Computed values

| Formula | System | Method | S–La nearest-neighbour bond length for charge 0 [Å] | off-centre displacement of the S atom at charge 0 [Å] |
|---|---|---|---|---|
| A-La2O3 | S_O, 1a site, nearest neighbours 6 La + 6 O, d_avg = 2.94 Å | r²SCAN | 2.86 | 0.00 |